Computed values

Q: What does PBE0-D3(BJ)//ωB97X-D3(BJ) give for the gas-phase dissociative ionization e⁻ + Ir(acac)(CO) → Ir(acac) + CO⁺ + 2 e⁻ (acac: acetylacetonato) (remark: not checked against measurements)?
A: The thermochemical threshold at 0 K is 17.23 eV.